According to r2SCAN+D3(BJ), a sheet of monoclinic Ta2CrS5Se (#8) (1-layer-thick film) has a density of states within about 0.2 eV of the Fermi level of 0.365 states/eV per atom, a spin polarisation near the Fermi level of -100 % and a largest spin moment on one atom of 2.259 μB.
At the LDA level, neutral N(i) in monoclinic chromium selenide Cr7Se8 (#12) (simulation box of 30 atoms) shows a density of states within about 0.4 eV of the Fermi level of 0.580 states/eV per atom, a spin polarisation near the Fermi level of 5.25 %, a net spin moment of the cell of 7.549 μB and a largest spin moment on one atom of 3.238 μB.
At the HSE06 level, cubic VPd12 intermetallic (#204) shows a density of states within about 0.4 eV of the Fermi level of 0.824 states/eV per atom.
According to WC, neutral N(i) in tetragonal B3N2As (#119) (pure-element reservoirs, 30-atom supercell) (remark: doubtful: it includes the strain energy of another functional's geometry) has a defect formation energy of 0.96 eV.
According to r²SCAN, a (100) slab of tetragonal Mg2Zn2Al intermetallic (#127) (16.5 Å thick film) has a work function of 3.73 eV.
According to PBEsol+D3(BJ), a sheet of In3GaTe2Se2 (remark: doubtful) has an electron affinity of 4.31 eV.
According to AM05, SrPt3Si2 (P63/mmc) (remark: doubtful) has a density of states within about 0.4 eV of the Fermi level of 0.424 states/eV per atom.
At the r²SCAN level, orthorhombic CoZnSn intermetallic (#40) shows a density of states within about 0.2 eV of the Fermi level of 0.524 states/eV per atom.
At the MACE-MPA-0 (machine-learned potential) level, monoclinic lanthanum scandium platinum germanide LaScPt2Ge2 (#12) shows a volume of 20.4 Å³ per atom.
According to HSE06, trigonal Co6PdNi intermetallic (#156) (remark: doubtful: the run may have ended in a false, metastable or unconverged electronic or spin state) has a net moment of 1.56 μB per atom.
At the PBEsol level, Sb(Bi) in double perovskite Bi2MnNiO6 (#14) (substitution level 1/8) shows a substitution energy of 0.39 eV.
According to r²SCAN, orthorhombic lutetium rhodium boride Lu2Rh5B4 (#69) has a density of 10.39 g/cm³, a mean distance to the nearest neighbour of 2.268 Å, a lattice constant a of 5.389 Å, a lattice constant b of 9.548 Å, a lattice constant c of 11.27 Å and a mean distance from Lu to its 21 nearest neighbours of 3.150 Å.
According to HSE12, a (10-10) slab of hexagonal lanthanum aluminum antimonide La6AlSb2 (#189) (7.3 Å thick film) has a density of states within about 0.2 eV of the Fermi level of 1.315 states/eV per atom.
According to r²SCAN, a (110) film of MnFe2PdNi2 intermetallic (thickness of about 7 Å, with substitution of the outermost Mn by Co) has a density of states within about 0.2 eV of the Fermi level of 0.674 states/eV per atom, a spin polarisation near the Fermi level of -55.14 % and a largest spin moment on one atom of 3.855 μB.
According to LDA, chromium gallium carbide MAX phase has a density of states within about 0.4 eV of the Fermi level of 0.911 states/eV per atom.
At the r²SCAN level, a (001) slab of tetragonal hafnium titanium nitride Hf4TiN5 (#87) (4.5 Å thick film) shows a density of states within about 0.2 eV of the Fermi level of 0.532 states/eV per atom.
According to PBEsol+DMFT, tetragonal MnFeAu4Zn2 intermetallic (#123) has a largest lasting moment of a d shell in the paramagnet of 3.646 μB and a largest instantaneous moment of a d shell of 3.749 μB.
At the HSE06 level, Y3Co2 (P-3m1) shows a density of states within about 0.2 eV of the Fermi level of 0.510 states/eV per atom.
At the r²SCAN level, a neutral Ru-on-Pd antisite (5-fold site) in La2Pd3RuGe4 (P-4m2) (30-atom cell) shows a mean outward shift of the defect site's first shell of neighbours of -0.045 Å and a largest shift of a host atom of 0.090 Å.
At the r2SCAN+rVV10 level, Fe(Zn) in monoclinic zinc tungsten oxide (substitution level 1/4) shows a substitution energy of 0.62 eV.
According to LDA, neutral V(Al) (4-fold site) in rhombohedral Al2NP (#160) (pure-element reservoirs, 52-atom supercell) (remark: doubtful: it includes the strain energy of another functional's geometry) has a defect formation energy of 1.90 eV.
At the HSE06 level, tetragonal Ba2UMnS5O (#107) (remark: doubtful: it includes the strain energy of another functional's geometry) shows an energy of mixing from Ba2UMnO6 and Ba2UMnS6 in the Fm-3m structure of -24.20 meV/atom.
According to PBEsol, Cl(Te) in trigonal PdTe2 (palladium ditelluride) (#164) (substitution level 1/36) has a density of states within about 0.4 eV of the Fermi level of 0.475 states/eV per atom.
At the GAM level, Cd5S2Te3 (Imm2) shows a hole mass (harmonic mean over directions) of 0.440 m_e.